When a sheet of TiSSe (P3m1) (number of layers: 1) is calculated with LDA, the work function Φ is 5.73 eV. We ran PET-MAD-S 1.6 (machine-learned potential) on a neutral H interstitial in Cu3Sn (P63/mmc) (24-atom cell, Cu-rich) and found that its defect formation enthalpy ΔHf is 0.88 eV. We ran optB86b-vdW on sulfur at the arsenic position (3-fold site) in a sheet of arsenic tritelluride (25% S-doped) (remark: doubtful) and found that its work function Φ is 4.53 eV. We ran LDA on the (100) surface of Mn2CuSn (Ama2) (8.6 Å film) and found that its DOS near EF (about ±0.2 eV) is 0.809 states/eV per atom, its spin polarisation near the Fermi level is -20.42 % and its maximum local spin moment is 3.749 μB. We ran PBE+D3 on the Na2LiGaAs2 (110) surface (Cmce) (4.6 Å thick film) and found that its ionization energy is 3.58 eV. When HfTiN2BrCl (Pm) is calculated with r2SCAN+rVV10 (remark: doubtful: it includes the strain energy of another functional's geometry), the energy of mixing ΔE_mix (reference states: HfTiN2Cl2 and HfTiN2Br2, both in space group P21/m) is 2.014 meV per atom. When a sheet of Ge4H is calculated with optB88-vdW, the work function Φ is 4.51 eV. We ran PET-OMat-S (machine-learned potential) on the (110) surface of tetrataenite (NiFe) (3.6 Å thick film) and found that its specific surface energy is 2.45 J m-2.